DFT results

single Cu adatom on Al(111) with 0.25 ML Bi substituted into the top layer; r²SCAN+rVV10 (remark: the adatom is metastable, as it's lower once it enters or rearranges the surface; the adatom is partly embedded, or the surface buckles under it; the added element's arrangement is assumed); shortest interatomic distance to Al at the equilibrium adsorption site (lowest in energy) 2.40 angstrom; elevation above the unadsorbed surface's outermost atom at the energetically lowest site 0.53 angstrom; Bader charge at the lowest-energy site -0.92 e; absolute value of the Hirshfeld-projected spin moment on the adatom, most stable site 0.00 μ_B